r²SCAN with HSE06 band edges gives W vacancy in Sc6WO12 [R-3] (in the growth that favours it most) a formation energy at the VBM for charge state +4 of 2.14 eV, a formation energy at the VBM for charge state +3 of 3.47 eV, a formation energy at the VBM for charge state +1 of 6.95 eV, a formation energy at the VBM for charge state 0 of 8.69 eV, a formation energy at the VBM for charge state -1 of 10.33 eV and a formation energy at the VBM for charge state -2 of 12.37 eV.
r²SCAN with HSE06 band edges gives Pb on Bi's site in Ca2BiVO6 [Cmc21] (in the growth that favours it most) a formation energy at the VBM for charge state +1 of -0.12 eV.
r²SCAN with HSE06 band edges gives O incorporated on the N sublattice (O_N) in ordered In₀.₇₅Al₀.₂₅N [Cm, #8] (Wyckoff position 2a at (0.43, 0, 0.1), chemical potentials set by the host's decomposition phases) (remark: further charges may be stable) a formation energy at the VBM for charge state 0 of 0.21 eV.
r²SCAN with HSE06 band edges gives W on Zn's site in Zn2WO4 [C2/c] (in the growth that favours it most) a formation energy at the VBM for charge state +3 of 1.58 eV and a formation energy at the VBM for charge state +2 of 1.71 eV.
r²SCAN with HSE06 band edges predicts that Ce incorporated on the Hf sublattice (Ce_Hf) in HfO₂ [Pca2₁, #29] (at the chemical potential limit most favorable to the defect) (remark: further charges may be stable) has a formation energy at the VBM for charge state 0 of 0.75 eV and a formation energy at the VBM for charge state -1 of 4.54 eV.
r²SCAN with HSE06 band edges predicts that Ga on Y's site in Y3Ga5O12 [Ia-3d] (in the growth that favours it most) (remark: further charges may be stable) has a formation energy at the VBM for charge state +1 of 0.58 eV.
r²SCAN with HSE06 band edges predicts that Nb incorporated on the Hf sublattice (Nb_Hf) in Hf₂ON₂ [P1, #1] (Wyck. 1a, frac. coords. 0.0 0.51 0.5, most defect-favoring growth limit) (remark: further charges may be stable) has a formation energy at the VBM for charge state +1 of -1.48 eV, a formation energy at the VBM for charge state 0 of 1.28 eV, a formation energy at the VBM for charge state -1 of 4.42 eV, a formation energy at the VBM for charge state -2 of 7.43 eV and a formation energy at the VBM for charge state -3 of 10.79 eV.
r²SCAN with HSE06 band edges gives N incorporated on the O sublattice (N_O) in Sr₆ZrO₈ [Fm-3m, #225] (at (0.21, 0, 0), Wyckoff 24e, for the growth condition that minimizes the defect's E_f) (remark: further charges may be stable) a formation energy at the VBM for charge state +2 of 0.14 eV and a formation energy at the VBM for charge state +1 of 0.56 eV.
r²SCAN with HSE06 band edges gives an O interstitial (Oᵢ) in Li₂ScIO₆ [R3, #146] (equilibrated with the crystal's decomposition phases) a formation energy at the VBM for charge state +2 of -0.47 eV and a formation energy at the VBM for charge state +1 of 0.88 eV.
r²SCAN with HSE06 band edges gives a Cd antisite on the Mg site (Cd_Mg) in ordered Mg₀.₂₅Cd₀.₇₅O [P-43m, #215] (at the chemical potential limit most favorable to the defect) a formation energy at the VBM for charge state 0 of -0.08 eV.
r²SCAN with HSE06 band edges predicts that Al on Ge's site in kyanite-type Al2GeO5 [P-1] (site 2i at 0.31 0.29 0.67, in the growth that favours it most) (remark: further charges may be stable) has a formation energy at the VBM for charge state 0 of 1.61 eV and a formation energy at the VBM for charge state -1 of 3.42 eV.
r²SCAN with HSE06 band edges gives a vanadium antisite on the Zn site in AgZnVO₄ [I-4, #82] (equilibrated with the crystal's decomposition phases) (remark: further charges may be stable) a formation energy at the VBM for charge state +3 of -1.50 eV and a formation energy at the VBM for charge state +2 of -0.68 eV.
r²SCAN with HSE06 band edges gives Mn on Ge's site in titanite-type CaGe2O5 [C2/c] (site 4e at 0 0.69 0.25, in the growth that favours it most) a formation energy at the VBM for charge state +1 of -0.78 eV, a formation energy at the VBM for charge state 0 of 1.55 eV, a formation energy at the VBM for charge state -1 of 4.48 eV and a formation energy at the VBM for charge state -2 of 8.44 eV.
r²SCAN with HSE06 band edges gives K incorporated on the Ba sublattice (K_Ba) in Ba₃ZnPtO₆ [R-3c, #167] (at the chemical potential limit most favorable to the defect) (remark: further charges may be stable) a formation energy at the VBM for charge state 0 of 0.68 eV.
r²SCAN with HSE06 band edges predicts that Mn incorporated on the Ca sublattice (Mn_Ca) in Ba₂CaC₆O₆N₆ [R-3, #148] (equilibrated with the crystal's decomposition phases) (remark: further charges may be stable) has a formation energy at the VBM for charge state +3 of -1.45 eV, a formation energy at the VBM for charge state +2 of -2.08 eV, a formation energy at the VBM for charge state +1 of -1.04 eV and a formation energy at the VBM for charge state 0 of 0.72 eV.
r²SCAN with HSE06 band edges gives a Ba interstitial (Baᵢ) in Ba₂ZnO₃ [C2/c, #15] (at the chemical potential limit most favorable to the defect) (remark: further charges may be stable) a formation energy at the VBM for charge state +2 of -1.21 eV and a formation energy at the VBM for charge state 0 of 6.03 eV.
r²SCAN with HSE06 band edges gives N incorporated on the O sublattice (N_O) in Ca₃(PO₄)₂ [R-3m, #166] (18h position, fractional coordinates 0.16, 0.84, 0.57, optimal growth conditions for forming this defect) (remark: further charges may be stable) a formation energy at the VBM for charge state +1 of 0.41 eV.
r²SCAN with HSE06 band edges gives a Ba interstitial (Baᵢ) in Ba₃(VO)₂(PO₄)₄ [P-1, #2] (equilibrated with the crystal's decomposition phases) (remark: further charges may be stable) a formation energy at the VBM for charge state +2 of -1.54 eV.
r²SCAN with HSE06 band edges gives S on N's site in Ta3N5 [Cmcm] (site 8f at 0 0.05 0.12, in equilibrium with the phases into which the crystal would decompose) (remark: further charges may be stable) a formation energy at the VBM for charge state +1 of -0.47 eV.
r²SCAN with HSE06 band edges gives O incorporated on the F sublattice (O_F) in AgSbF₆ [Ia-3, #206] (at the chemical potential limit most favorable to the defect) (remark: further charges may be stable) a formation energy at the VBM for charge state 0 of 1.10 eV.
r²SCAN with HSE06 band edges gives a missing Si atom (v_Si) in Ca₄SiN₄ [P2₁/c, #14] (at the chemical potential limit most favorable to the defect) a formation energy at the VBM for charge state 0 of 4.40 eV.
r²SCAN with HSE06 band edges predicts that a missing W atom (v_W) in La₆WO₁₂ [R-3, #148] (at the chemical potential limit most favorable to the defect) has a formation energy at the VBM for charge state -2 of 10.43 eV.
r²SCAN with HSE06 band edges predicts that a Ge interstitial (Geᵢ) in Ge₃N₄ [P31c, #159] (equilibrated with the crystal's decomposition phases) has a formation energy at the VBM for charge state +3 of -1.08 eV and a formation energy at the VBM for charge state +1 of 1.18 eV.
r²SCAN with HSE06 band edges predicts that Nb incorporated on the W sublattice (Nb_W) in Sc₂W₃O₁₂ [Pbcn, #60] (8d (0.14, 0.4, 0.38), at the defect's most favourable chemical potentials) has a formation energy at the VBM for charge state +2 of -0.07 eV, a formation energy at the VBM for charge state 0 of 3.06 eV and a formation energy at the VBM for charge state -1 of 4.34 eV.
r²SCAN with HSE06 band edges gives Al incorporated on the Hf sublattice (Al_Hf) in RbHfF₅ [Cmce, #64] (at the chemical potential limit most favorable to the defect) a formation energy at the VBM for charge state 0 of 1.56 eV and a formation energy at the VBM for charge state -1 of 4.59 eV.
r²SCAN+rVV10 with HSE06 band edges gives a Mo antisite on the Te site (Mo_Te) in CdMoTeO₆ [P-42₁m, #113] (at the chemical potential limit most favorable to the defect) (remark: further charges may be stable) a formation energy at the VBM for charge state +1 of -0.34 eV.
r²SCAN with HSE06 band edges predicts that C incorporated on the O sublattice (C_O) in zircon-type ScPO₄ [I4₁/amd, #141] (at the chemical potential limit most favorable to the defect) (remark: further charges may be stable) has a formation energy at the VBM for charge state +2 of 0.03 eV.
r²SCAN with HSE06 band edges gives Ge incorporated on the B sublattice (Ge_B) in alpha-NdB₃O₆ (Wyckoff site 8f, x = 0.23, y = 0.43, z = 0.08, optimal growth conditions for forming this defect) (remark: further charges may be stable) a formation energy at the VBM for charge state +1 of -1.79 eV.
r²SCAN with HSE06 band edges gives La incorporated on the Ba sublattice (La_Ba) in Ba₂Hf₃O₈ [C2/m, #12] (at the chemical potential limit most favorable to the defect) (remark: further charges may be stable) a formation energy at the VBM for charge state +1 of -4.46 eV and a formation energy at the VBM for charge state -1 of 6.22 eV.
r²SCAN with HSE06 band edges gives a Ba interstitial (Baᵢ) in Ba₄Zr₃O₁₀ [I4/mmm, #139] (at the chemical potential limit most favorable to the defect) (remark: further charges may be stable) a formation energy at the VBM for charge state +2 of -4.08 eV.
r²SCAN with HSE06 band edges gives C incorporated on the O sublattice (C_O) in Wadsley–Roth Nb₉O₂₁(PO₄) [I-4, #82] (8g (0.05, 0.12, -0.0), in the defect's most favourable growth limit) (remark: By its imaginary polar vibration the perfect crystal would distort at 0 K, and these numbers are for the undistorted form) a formation energy at the VBM for charge state +4 of -8.58 eV, a formation energy at the VBM for charge state +2 of -2.47 eV, a formation energy at the VBM for charge state +1 of 0.61 eV, a formation energy at the VBM for charge state -1 of 7.62 eV and a formation energy at the VBM for charge state -2 of 10.28 eV.
r²SCAN with HSE06 band edges gives La incorporated on the Ca sublattice (La_Ca) in CaV₂O₆ [C2/m, #12] (at the chemical potential limit most favorable to the defect) (remark: further charges may be stable) a formation energy at the VBM for charge state 0 of 1.18 eV.